Computed values

At the r2SCAN meta-GGA level, hexagonal PdCuTi (P6/mmm) (in the unit cell of TiCuAu) shows a density of states within about 0.4 eV of the Fermi level of 0.967 states/eV per atom.
According to DFT (PBEsol), tetragonal Pd7Fe2Mn5 (P4/mmm) (in the unit cell of Mn5Fe2Ni7) has a density of states within about 0.4 eV of the Fermi level of 0.924 states/eV per atom, a spin polarisation near the Fermi level of -36.35 % and a largest spin moment on one atom of 3.532 μB.
At the DFT (PBEsol) level, orthorhombic IrRuNb2O8 (Imm2) (+1% biaxial strain parallel to (001)) shows a density of states within about 0.4 eV of the Fermi level of 0.310 states/eV per atom, a spin polarisation near the Fermi level of -20.05 %, a largest spin moment on one atom of 0.541 μB, an energy relative to the unstrained cell of 2.564 meV/atom and a mean in-plane stress, positive in tension of 4.011 GPa.
At the r2SCAN meta-GGA level, tetragonal Co12NbTaTi2 (P4/mmm) shows a density of states within about 0.4 eV of the Fermi level of 1.007 states/eV per atom.
At the r2SCAN meta-GGA level, orthorhombic Ni5Mn (Imm2) (in the unit cell of MnPd5) shows a density of states within about 0.4 eV of the Fermi level of 1.153 states/eV per atom, a spin polarisation near the Fermi level of -68.83 % and a largest spin moment on one atom of 4.555 μB.
At the HSE06 hybrid DFT level, orthorhombic AuCu5Co4Hf6 (Amm2) (-2.4% uniaxial deformation along [001], cell otherwise fixed) shows a density of states within about 0.4 eV of the Fermi level of 0.420 states/eV per atom, an energy relative to the unstrained cell of 6.566 meV/atom and a uniaxial stress, positive in tension of -5.564 GPa.
According to r²SCAN+SOC, monoclinic Pd8SbP2 (C2/m) ((100) plane strained biaxially by +1.5%, remaining dimensions unchanged) has a density of states within about 0.4 eV of the Fermi level of 0.391 states/eV per atom.
At the HSE06 hybrid DFT level, orthorhombic Ni2PtCoSi4 (Amm2) (Amm2-type order, 50% pairs of dissimilar atoms) shows a density of states within about 0.4 eV of the Fermi level of 0.222 states/eV per atom.
According to GAM, Cd2Si2PAs3 (P1) (P1 order with 58% unlike pairs) has a density of states within about 0.4 eV of the Fermi level of 0.168 states/eV per atom.
At the optPBE-vdW level, monoclinic Mo3Ti5C2N2 (C2) shows a density of states within about 0.4 eV of the Fermi level of 0.676 states/eV per atom.
At the r2SCAN meta-GGA level, Sc7Ni2Te2 (Imm2) (+1.5% uniaxial strain along [100]) shows a density of states within about 0.4 eV of the Fermi level of 0.854 states/eV per atom, an energy relative to the unstrained cell of 1.522 meV/atom and a uniaxial stress, positive in tension of 1.417 GPa.
At the DFT (PBEsol) level, Al8N2P4SbAs (Fmm2) (+1.5% uniaxial strain along [001]) shows a density of states within about 0.4 eV of the Fermi level of 0.070 states/eV per atom, an energy relative to the unstrained cell of 0.834 meV/atom and a uniaxial stress, positive in tension of 0.949 GPa.
At the r²SCAN+SOC level, orthorhombic In2Ir (Fddd) (uniaxial strain ∥ [100]: -2.25%) shows a density of states within about 0.4 eV of the Fermi level of 0.514 states/eV per atom.
At the HSE06 hybrid DFT level, NbPdSi (Pnma) (-1% biaxial strain in the (001) plane) shows a density of states within about 0.4 eV of the Fermi level of 0.421 states/eV per atom, an energy relative to the unstrained cell of 2.965 meV/atom and a mean in-plane stress, positive in tension of -3.226 GPa.
According to mBEEF, RuBC (P21/m) has a density of states within about 0.4 eV of the Fermi level of 0.396 states/eV per atom.
According to HSE06 hybrid DFT, trigonal Pb7Nb10 (P-31m) (-2.4% biaxial strain parallel to (0001)) has a density of states within about 0.4 eV of the Fermi level of 0.490 states/eV per atom, an energy relative to the unstrained cell of 16.23 meV/atom and a mean in-plane stress, positive in tension of -5.020 GPa.
At the v2-sregTM level, tetragonal Cu12NbTi2 (I4/m) shows a density of states within about 0.4 eV of the Fermi level of 0.574 states/eV per atom.
According to r²SCAN+D3(BJ)-ATM+SOC, monoclinic HfY5N6 (C2/m) (pressurized to 5 GPa) has a density of states within about 0.4 eV of the Fermi level of 0.118 states/eV per atom.
At the v2-sregTM level, Ru4IrPtNi2Al8 (Fmm2) shows a density of states within about 0.4 eV of the Fermi level of 0.270 states/eV per atom.
At the DFT-LDA level, monoclinic HgIn4Se3 (P2/c) (in the unit cell of In4HgTe3) shows a density of states within about 0.4 eV of the Fermi level of 0.360 states/eV per atom.
At the DFT (PBEsol) level, rhombohedral AgCu2Sn3S8 (R-3m) (in the unit cell of Ti3Cu2AgS8) shows a density of states within about 0.4 eV of the Fermi level of 0.287 states/eV per atom.
According to HSE12s, Pd4In3 (R-3) (+2.25% uniaxial strain along [1-100]) has a density of states within about 0.4 eV of the Fermi level of 0.287 states/eV per atom.
According to SG4, orthorhombic Al7N3As3Sb (Imm2) has a density of states within about 0.4 eV of the Fermi level of 0.129 states/eV per atom.
According to MS1, cubic CuSbAs (P2_13) (pressurized to 1 GPa) has a density of states within about 0.4 eV of the Fermi level of 0.395 states/eV per atom.
At the DFT-LDA level, orthorhombic Pt5Pd3Fe (Imm2) (in the ferromagnetic phase) shows a density of states within about 0.4 eV of the Fermi level of 1.080 states/eV per atom, a spin polarisation near the Fermi level of -6.41 % and a largest spin moment on one atom of 3.219 μB.
According to r2SCAN meta-GGA, orthorhombic Nb2ScYSi2 (Ima2) has a density of states within about 0.4 eV of the Fermi level of 0.718 states/eV per atom.
At the LAK level, hexagonal MoNbSeTe3 (P-6m2) (uniaxial strain ∥ [1-100]: -2.25%) shows a density of states within about 0.4 eV of the Fermi level of 0.550 states/eV per atom.
According to DFT (PBEsol), rhombohedral In4Al3As4Bi3 (R3m) has a density of states within about 0.4 eV of the Fermi level of 0.134 states/eV per atom.
According to DFT (PBEsol), trigonal SnNb2Ba3O9 (P-3m1) (-2% biaxial strain parallel to (10-10)) has a density of states within about 0.4 eV of the Fermi level of 0.272 states/eV per atom, an energy relative to the unstrained cell of 11.30 meV/atom and a mean in-plane stress, positive in tension of -6.489 GPa.
At the r2SCAN meta-GGA level, Ta2MnPd9 (P4/mmm) shows a density of states within about 0.4 eV of the Fermi level of 0.462 states/eV per atom, a spin polarisation near the Fermi level of 6.88 % and a largest spin moment on one atom of 4.440 μB.
According to r2SCAN meta-GGA, La2SbSe (Fd-3m) has a density of states within about 0.4 eV of the Fermi level of 0.443 states/eV per atom.
According to DFT (PBEsol), rhombohedral NiMn6Fe2Sc3 (R-3m) has a density of states within about 0.4 eV of the Fermi level of 1.264 states/eV per atom, a spin polarisation near the Fermi level of -0.23 % and a largest spin moment on one atom of 1.626 μB.